First-principles data

## amorphous GeSe2, reaction Se-Se + CH3OH → Se-OCH3 + H-Se of one molecule with one Se-Se bond, at one 2.31 Å bond picked for a low product, with the attacked Se bonded to 1 Se and 1 Ge, and the leaving Se to 1 Se and 1 Ge at an angle of 108° to the bond, in the product
r²SCAN+rVV10 results
remark: a learned potential made the glass
Bader charge of the attacked Se: 0.20 e
Bader charge of the leaving Se: -0.13 e
Bader charge of the molecule's O: -1.00 e
Bader charge of the transferred H: -0.05 e